r²SCAN+D4 gives Al4BiAs2Sb (R3m) an E_form of -0.30 eV atom⁻¹.
DFT-PBE gives PbHfO3 (I4/m) (remark: doubtful: it includes the strain energy of another functional's geometry) an E_form of -2.54 eV atom⁻¹.
MACE-MPA-0 (machine-learned potential) predicts that AlPt (R-3m) has an E_form of -0.77 eV atom⁻¹. In experiments on AlPt (P213), the formation enthalpy is -47.95 kcal/mol, or -1.04 eV/atom (298 K).
DFT-PBEsol predicts that TiGe2 (P6/mmm) has an E_form of -0.17 eV atom⁻¹.